Formula & Space group & Case & Method & Remark & ρλ along the c-axis [10⁻¹⁶ Ω m²] \\
\hline
Pd$_{2}$In$_{3}$ & No. 164 & - & r²SCAN & - & 19.38 \\
Au$_{2}$In$_{3}$Ag & No. 160 & - & r²SCAN & - & 14.54 \\
Cu$_{2}$Ni$_{2}$AsP & No. 99 & - & r²SCAN & - & 9.364 \\
Hf$_{2}$CoPtGe$_{2}$ & No. 156 & - & r²SCAN & - & 44.30 \\
HfTaB$_{4}$ & No. 191 & - & PBEsol & - & 9.731 \\
HfTaSi$_{2}$ & No. 123 & lattice fixed to that of HfTaAl$_{2}$ & PBEsol & - & 7.646 \\
ZrCo$_{2}$Si$_{2}$ & No. 139 & - & r²SCAN & - & 8.704 \\
Zr2RuN3 & P-3m1 & - & r²SCAN & - & 10.57 \\
La$_{2}$Cu$_{2}$GeZn & No. 187 & - & PBEsol & - & 13.32 \\
LuTiGa & No. 129 & - & r²SCAN & - & 24.06 \\
BaSrAuGa & No. 160 & - & PBEsol & doubtful & 40.59 \\
Nb2Pd & P4/nmm & - & r²SCAN & doubtful & 15.72 \\